With r2SCAN, we obtain for tetragonal NaLi₃N₄H₈ [#82] an EFG tensor eigenvalue V_zz for Na of -1.48 ×10²¹ V/m², a sodium electric field gradient (EFG) asymmetry parameter of 0.00, a Na quadrupolar coupling magnitude of 3.73 MHz, a frequency of the uppermost Na NQR line of 1.86 MHz, an EFG tensor eigenvalue V_zz for N of -7.59 ×10²¹ V/m² and a nitrogen electric field gradient (EFG) asymmetry parameter of 0.81.
With r2SCAN+rVV10, we obtain for rhombohedral GaRb₅As₂ [#166] an EFG tensor eigenvalue V_zz for Ga of -20.3 ×10²¹ V/m², a gallium electric field gradient (EFG) asymmetry parameter of 0.00, a Ga quadrupolar coupling magnitude of 84.1 MHz, a frequency of the uppermost Ga NQR line of 42.0 MHz, an EFG tensor eigenvalue V_zz for As of 12.5 ×10²¹ V/m² and an arsenic electric field gradient (EFG) asymmetry parameter of 0.00.
With r2SCAN, we obtain for orthorhombic Mn₆LaGe₆ [#71] an EFG tensor eigenvalue V_zz for La of -0.92 ×10²¹ V/m², a lanthanum electric field gradient (EFG) asymmetry parameter of 0.64, a La quadrupolar coupling magnitude of 4.56 MHz and a frequency of the uppermost La NQR line of 0.936 MHz.
Calculations on Co(H2PO4)2·2H2O [P21/c] with r2SCAN+U+rVV10 yield an EFG tensor eigenvalue V_zz for Co of -10.4 ×10²¹ V/m², a cobalt electric field gradient (EFG) asymmetry parameter of 0.49, a Co quadrupolar coupling magnitude of 105 MHz, a frequency of the uppermost Co NQR line of 22.0 MHz, an EFG tensor eigenvalue V_zz for P of 3.16 ×10²¹ V/m² and a phosphorus electric field gradient (EFG) asymmetry parameter of 0.96.
Calculations on tetragonal Pt₃DyB [#99] with r2SCAN yield an EFG tensor eigenvalue V_zz for B of -0.84 ×10²¹ V/m², a boron electric field gradient (EFG) asymmetry parameter of 0.00, a B quadrupolar coupling magnitude of 0.820 MHz and a frequency of the uppermost B NQR line of 0.410 MHz.
Calculations on hexagonal Bi₂RuHf₆ [#189] with r2SCAN yield an EFG tensor eigenvalue V_zz for Ru of 18.5 ×10²¹ V/m², a ruthenium electric field gradient (EFG) asymmetry parameter of 0.00, a Ru quadrupolar coupling magnitude of 206 MHz, a frequency of the uppermost Ru NQR line of 61.7 MHz, an EFG tensor eigenvalue V_zz for Bi of -5.94 ×10²¹ V/m² and a bismuth electric field gradient (EFG) asymmetry parameter of 0.00.
With r2SCAN+rVV10, we obtain for orthorhombic Bi₃Sb [#25] an EFG tensor eigenvalue V_zz for Sb of 4.64 ×10²¹ V/m², an antimony electric field gradient (EFG) asymmetry parameter of 0.57, a Sb quadrupolar coupling magnitude of 61.0 MHz and a frequency of the uppermost Sb NQR line of 17.3 MHz.
Calculations on trigonal NbLiRbF₆ [#163] with r2SCAN yield an EFG tensor eigenvalue V_zz for Rb of -4.20 ×10²¹ V/m², a rubidium electric field gradient (EFG) asymmetry parameter of 0.00, a Rb quadrupolar coupling magnitude of 13.6 MHz, a frequency of the uppermost Rb NQR line of 6.79 MHz, an EFG tensor eigenvalue V_zz for Li of -0.014 ×10²¹ V/m² and a lithium electric field gradient (EFG) asymmetry parameter of 0.00.
With r2SCAN+rVV10, we obtain for tetragonal Bi₄AuAg₃Ba₂ [#115] an EFG tensor eigenvalue V_zz for Ba of 1.17 ×10²¹ V/m², a barium electric field gradient (EFG) asymmetry parameter of 0.23, a Ba quadrupolar coupling magnitude of 6.69 MHz and a frequency of the uppermost Ba NQR line of 3.37 MHz.
Calculations on monoclinic BiHo₂Li₃Se₆ [#12] with r2SCAN yield an EFG tensor eigenvalue V_zz for Bi of -4.95 ×10²¹ V/m², a bismuth electric field gradient (EFG) asymmetry parameter of 0.42, a Bi quadrupolar coupling magnitude of 50.5 MHz and a frequency of the uppermost Bi NQR line of 8.29 MHz.
With r2SCAN+U, we obtain for orthorhombic FeGdKO₃ [#63] an EFG tensor eigenvalue V_zz for K of 1.94 ×10²¹ V/m², a potassium electric field gradient (EFG) asymmetry parameter of 0.51, a K quadrupolar coupling magnitude of 2.83 MHz, a frequency of the uppermost K NQR line of 1.48 MHz, an EFG tensor eigenvalue V_zz for Gd of 22.2 ×10²¹ V/m² and a gadolinium electric field gradient (EFG) asymmetry parameter of 0.23.
Calculations on Ba2ZnIn3Al4 [P-4m2] with r2SCAN yield an EFG tensor eigenvalue V_zz for Ba of 3.31 ×10²¹ V/m², a barium electric field gradient (EFG) asymmetry parameter of 0.52, a Ba quadrupolar coupling magnitude of 18.9 MHz, a frequency of the uppermost Ba NQR line of 9.84 MHz, an EFG tensor eigenvalue V_zz for Zn of -4.37 ×10²¹ V/m² and a zinc electric field gradient (EFG) asymmetry parameter of 0.00.
Calculations on tetragonal CoNb₄Si [#124] with r2SCAN yield an EFG tensor eigenvalue V_zz for Nb of 4.90 ×10²¹ V/m², a niobium electric field gradient (EFG) asymmetry parameter of 0.23, a Nb quadrupolar coupling magnitude of 37.9 MHz, a frequency of the uppermost Nb NQR line of 6.29 MHz, an EFG tensor eigenvalue V_zz for Co of 2.06 ×10²¹ V/m² and a cobalt electric field gradient (EFG) asymmetry parameter of 0.00.
With r2SCAN, we obtain for orthorhombic ReLaNa₂N₄ [#31] an EFG tensor eigenvalue V_zz for Na of -1.02 ×10²¹ V/m², a sodium electric field gradient (EFG) asymmetry parameter of 0.75, a Na quadrupolar coupling magnitude of 2.57 MHz, a frequency of the uppermost Na NQR line of 1.40 MHz, an EFG tensor eigenvalue V_zz for La of -6.20 ×10²¹ V/m² and a lanthanum electric field gradient (EFG) asymmetry parameter of 0.70.
With r2SCAN, we obtain for Na2CS3 [C2/c] an EFG tensor eigenvalue V_zz for Na of 0.49 ×10²¹ V/m², a sodium electric field gradient (EFG) asymmetry parameter of 0.83, a Na quadrupolar coupling magnitude of 1.23 MHz, a frequency of the uppermost Na NQR line of 0.682 MHz, an EFG tensor eigenvalue V_zz for C of 3.37 ×10²¹ V/m² and a carbon electric field gradient (EFG) asymmetry parameter of 0.09.
With r2SCAN+U, we obtain for rhombohedral WTaCa₂O₆ [#146] an EFG tensor eigenvalue V_zz for Ta of 2.88 ×10²¹ V/m², a tantalum electric field gradient (EFG) asymmetry parameter of 0.00, a Ta quadrupolar coupling magnitude of 221 MHz, a frequency of the uppermost Ta NQR line of 47.4 MHz, an EFG tensor eigenvalue V_zz for W of 4.50 ×10²¹ V/m² and a tungsten electric field gradient (EFG) asymmetry parameter of 0.00.
With r2SCAN, we obtain for monoclinic Ti₅InSe₂S₆ [#12] an EFG tensor eigenvalue V_zz for In of 4.50 ×10²¹ V/m², an indium electric field gradient (EFG) asymmetry parameter of 0.25, an In quadrupolar coupling magnitude of 84.1 MHz, a frequency of the uppermost In NQR line of 13.9 MHz, an EFG tensor eigenvalue V_zz for Se of 1.39 ×10²¹ V/m² and a selenium electric field gradient (EFG) asymmetry parameter of 0.88.
With r2SCAN, we obtain for tetragonal Nb₂Ge [#140] an EFG tensor eigenvalue V_zz for Nb of 2.62 ×10²¹ V/m², a niobium electric field gradient (EFG) asymmetry parameter of 0.86, a Nb quadrupolar coupling magnitude of 20.3 MHz, a frequency of the uppermost Nb NQR line of 3.17 MHz, an EFG tensor eigenvalue V_zz for Ge of 13.1 ×10²¹ V/m² and a germanium electric field gradient (EFG) asymmetry parameter of 0.00.
Calculations on tetragonal Sn₂CuTi [#129] with r2SCAN yield an EFG tensor eigenvalue V_zz for Ti of -1.44 ×10²¹ V/m², a titanium electric field gradient (EFG) asymmetry parameter of 0.00, a Ti quadrupolar coupling magnitude of 8.58 MHz, a frequency of the uppermost Ti NQR line of 1.84 MHz and an EFG tensor eigenvalue V_zz for Cu of 0.01 ×10²¹ V/m².
With r2SCAN, we obtain for monoclinic In₉Ag₃Sr [#12] an EFG tensor eigenvalue V_zz for Sr of 0.84 ×10²¹ V/m², a strontium electric field gradient (EFG) asymmetry parameter of 0.79, a Sr quadrupolar coupling magnitude of 6.19 MHz and a frequency of the uppermost Sr NQR line of 0.978 MHz.
With r2SCAN, we obtain for cubic RbTe₂O₆ [#227] an EFG tensor eigenvalue V_zz for Rb of 0.00 ×10²¹ V/m², an EFG tensor eigenvalue V_zz for Te of -6.23 ×10²¹ V/m², a tellurium electric field gradient (EFG) asymmetry parameter of 0.00, an EFG tensor eigenvalue V_zz for O of 15.5 ×10²¹ V/m², an oxygen electric field gradient (EFG) asymmetry parameter of 0.35 and an O quadrupolar coupling magnitude of 9.59 MHz.
With r2SCAN+rVV10, we obtain for rhombohedral Cu₂RhBa₂ [#166] an EFG tensor eigenvalue V_zz for Cu of 7.54 ×10²¹ V/m², a copper electric field gradient (EFG) asymmetry parameter of 0.00, a Cu quadrupolar coupling magnitude of 40.1 MHz and a frequency of the uppermost Cu NQR line of 20.1 MHz.
Calculations on triclinic C₂₆H₃₂F₂S₂ [#2] with r2SCAN+rVV10 yield an EFG tensor eigenvalue V_zz for S of 16.6 ×10²¹ V/m², a sulfur electric field gradient (EFG) asymmetry parameter of 0.59, a S quadrupolar coupling magnitude of 27.8 MHz, a frequency of the uppermost S NQR line of 14.7 MHz, an EFG tensor eigenvalue V_zz for F of 27.4 ×10²¹ V/m² and a fluorine electric field gradient (EFG) asymmetry parameter of 0.17.
With r2SCAN, we obtain for EuCrH5 [Pnma] an EFG tensor eigenvalue V_zz for Eu of 4.31 ×10²¹ V/m², a europium electric field gradient (EFG) asymmetry parameter of 0.18, a Eu quadrupolar coupling magnitude of 94.0 MHz, a frequency of the uppermost Eu NQR line of 28.0 MHz, an EFG tensor eigenvalue V_zz for Cr of 2.05 ×10²¹ V/m² and a chromium electric field gradient (EFG) asymmetry parameter of 0.56.